Simulation summary

At the r2SCAN-D4/SMD//B3LYP-D4 level, neutral-water cleavage of the Si-Si bond in Si(OH)3-Si(OH)3, a cluster model for silicon, in the aqueous phase (extra explicit H2O: 3, medium: pure water, mechanism: associative) (remark: this method missed its lab check) shows a relative Gibbs energy of the pre-reactive complex (25 °C, separated reactants as zero) of 3.2 kJ/mol, a ΔG for forming the first intermediate, an adduct, from the separate reactants at 25 °C of 73.4 kJ/mol, a free energy of the second transition state (Si–Si bond breaking) with respect to the isolated reactants at 25 °C of 105.2 kJ/mol, a ΔG of the second intermediate vs. separated reactants (bond broken, new group bound to the center, 25 °C) of 64.9 kJ/mol, a ΔG‡ of TS3 (step with 3 H transfers) with respect to the separated reactants at 25 °C of 72.9 kJ/mol and a relative free energy of the product complex (PC) at 25 °C, with the sum of the isolated reactants set to zero of -130.0 kJ/mol.
According to r2SCAN on HSE06 geometries, N on O's site in ZrSiO4 (I41/amd) (charge +3, spin 1, about C1 symmetry, nucleus: Zr with 8 O at 2.02 to 2.71 Å, 3.68 Å from the atom with the most spin) (remark: this charge is never the stable one; a lower, rearranged state exists; the isotropic part lacks core polarization; in a test radical the isotropic part was over 25% off the all-electron value) has an axial hyperfine parameter b of ⁹¹Zr (defined by A∥ = a + 2b) of -0.62 MHz.
At the DFT-PBEsol level, As substituting for Si at the Σ3 (111)[1-10] symmetric tilt grain boundary in diamond-cubic Si (q = 0, boundary area per solute 1.16 nm²) (remark: not checked against measurements; a carrier is delocalized, so it depends on the cell's size) shows an energy change on moving the solute from a substitutional site in bulk Si to the most stable segregation site of -0.03 eV.
At the ωB97M-V/SMD//B3LYP-D4 level, the aqueous cleavage of the Si-N bond of SiF3-N(CH3)2 (a cluster model of SiCN) by HF2⁻ (3 further explicit waters, etchant at 1 mol/L, associative path) (remark: this method missed its lab check) shows an electronic energy of the adduct (third intermediate) referenced to the infinitely separated reactants of -201.9 kJ/mol, an electronic energy of the fourth transition structure (breaking of the Si–N bond) measured from the reactants at infinite separation of -131.3 kJ/mol and an electronic energy of the post-reactive complex measured from the reactants at infinite separation of -211.6 kJ/mol.